Calculated properties

| formula | space group | system | method | remark | result | experiment |
|---|---|---|---|---|---|---|
| NiFeNb2S2 | Pm, No. 6 | Sb-on-Nb substitution (site 2 of 2), Sb doping level: 25% | DFT-PBE | doubtful | lattice constant a 4.687 Å; lattice constant b 3.637 Å; lattice constant c 5.353 Å; mean distance from the doped site to its 8 nearest neighbours 2.848 Å; change in volume per atom 2.002 % | - |
| Se | C2, No. 5 | - | PBE+D3(BJ) | - | lattice constant a 7.042 Å; lattice constant b 4.070 Å; lattice constant c 5.128 Å; density 5.354 g/cm³; mean distance to the nearest neighbour 2.441 Å; mean distance from Se to its 2 nearest neighbours 2.441 Å | Se (gray (metallic), hexagonal, P3121): density = 4.81 g/cm³ (293 K) |
| AlGaAs2 | Cm, No. 8 | neutral Al vacancy defect (site 1 of 3), supercell of 36 atoms | DFT-r2SCAN | - | mean outward shift of the defect site's first shell of neighbours -0.106 Å; largest shift of a host atom 0.125 Å | - |
| HfTi2CN2 | P3m1, No. 156 | Nb-on-Hf substitution, 1/4 substitution | DFT-PBEsol | - | substitution energy 0.97 eV | - |
| Ga5As2Sb3 | - | (100) film, about 8 Å thick ({110} on the underlying cubic axes) | DFT-HSE06 | - | calculated band gap 1.35 eV | - |
| NiMnSeTe | P3m1, No. 156 | (11-20) slab, 7.8 Å slab | DFT-PBE | doubtful | net magnetic moment 0.78 μB per atom | - |
| AlN | Fm-3m | (001) surface, 10.1 Å film | DFT-PBE | - | ionization potential 4.81 eV | AlN (P63mc): ionisation energy = 9.5 eV (air-exposed epitaxial film, unchanged after sputter and anneal, synchrotron ARUPS) |
| Al2CoCu | P4/mmm, No. 123 | (110) slab, 6.0 Å slab | DFT (LDA) | - | surface energy 1.88 J/m² | - |
| Al2SbAs | P-4m2, No. 115 | - | B3PW91 | - | calculated band gap 1.93 eV | - |
| Ga3Al2ScAs6 | P31m, No. 157 | Ti-on-Al substitution, 1/6 substitution | DFT-HSE06 | - | calculated widest gap near the Fermi level 1.351 eV; calculated gap between filled and empty levels 0.239 eV; largest spin moment on one atom 0.045 μB | - |
| CuAu2Pt3 | C2/m, No. 12 | (100) slab, 12.7 Å slab | DFT-PBEsol | - | work function 5.38 eV | - |
| Al5P3As2 | Imm2, No. 44 | (100) slab, 3.9 Å slab | DFT-r2SCAN | - | ionization potential 6.14 eV | - |
| SnGe2SiO8 | P-1, No. 2 | - | HSE03 | doubtful: it includes the strain energy of another functional's geometry | energy of mixing from Ge3SiO8 and Sn3SiO8 in the C2/m structure 30.05 meV/atom | - |
| NiAs-type CrSb | P63/mmc, No. 194 | (10-10) slab, 6.7 Å slab | DFT (LDA) | - | mean distance to the nearest neighbour 2.633 Å; distance between the film's outermost nuclei 5.588 Å; shortest distance between two atoms 2.630 Å | - |
| AlGaN2 | P3m1, No. 156 | neutral Ga interstitial, 32-atom supercell, referenced to the pure elements | DFT-PBEsol | - | formation energy 9.14 eV | - |
| PbSnO2 | P4mm | sheet, 3 layers | DFT-r2SCAN | doubtful | ionization potential 5.75 eV | - |
| ZrBe | C2/m | - | DFT-PBE | - | density 5.109 g/cm³; mean distance to the nearest neighbour 2.490 Å; lattice constant a 9.655 Å; lattice constant b 4.101 Å; lattice constant c 5.384 Å; β of the conventional cell 113.5 ° | - |
| PbCoNb | F-43m, No. 216 | - | DFT-PBEsol | doubtful | mean electronic relative permittivity 25.48 | - |
| AlSb | - | (110) slab, roughly 9 Å in thickness, outermost Sb sites occupied by As | HSE06@PBE | - | calculated smallest direct gap 1.598 eV | - |
| WMo2Si6 | C222 | (001) surface, 19.6 Å film | DFT (LDA) | - | work function 4.45 eV | - |
| SnZnP2 | P-4m2, No. 115 | neutral Zn-on-Sn antisite defect, supercell of 32 atoms | DFT-PBE | - | calculated widest gap near the Fermi level 0.421 eV; calculated gap between filled and empty levels 0.000 eV | undoped SnZnP2 (chalcopyrite, I-42d): band gap = 1.66 eV (at Γ) |
| rocksalt HfC | Fm-3m, No. 225 | (001) slab, 4.7 Å slab | DFT-PBE | - | surface energy 1.84 J/m² | HfC (phase not stated): mean surface energy = 1.825 J/m² (1773 K, multiphase equilibrium) |
| Bi2Te2Se | R3m, No. 160 | - | DFT (LDA) | - | calculated band gap 0.22 eV | Bi2Te2Se (R-3m): band gap = 0.3 eV |
| Pb3Zn4GeO8 | - | isolated sheet | DFT-PBE | doubtful | electron affinity 2.35 eV | - |
| V2CrTiO8 | C2/m, No. 12 | - | DFT-r2SCAN | - | calculated band gap 0.00 eV | - |
| Mg2Ag | P63/mmc, No. 194 | - | DFT-r2SCAN | - | volume 20.3 Å³ per atom | - |
| ZnMg5O6 | P31m, No. 157 | (10-10) slab, 9.9 Å slab | DFT-PBE | - | surface energy 1.34 J/m² | - |
| Pb2AuCu3Zr3 | P-62m, No. 189 | - | SevenNet-l3i5 (machine-learned potential) | - | formation energy -0.14 eV per atom | - |
| NbTaAsP | Imm2, No. 44 | - | DFT-PBE | - | lattice constant a 3.374 Å; lattice constant b 3.434 Å; lattice constant c 11.58 Å; density 9.398 g/cm³; mean distance to the nearest neighbour 2.562 Å; shortest distance between two atoms 2.533 Å | - |
| 3R-NbS2 | R3m, No. 160 | isolated sheet, 1 monolayer | LDA (VWN) | - | density of states within about 0.2 eV of the Fermi level 0.856 states/eV per atom | - |
| Al5P2As3 | R3m, No. 160 | Pb-on-Al substitution (site 2 of 5), 1/20 substitution | DFT-PBEsol | doubtful: the moment doesn't fit the electron count, so bands are partly filled on this k-mesh | net spin moment of the cell 0.555 μB; largest spin moment on one atom 0.063 μB | - |
| WMoC | R3m | (11-20) surface, 4.5 Å film | DFT-PBE | - | density of states within about 0.2 eV of the Fermi level 0.976 states/eV per atom | - |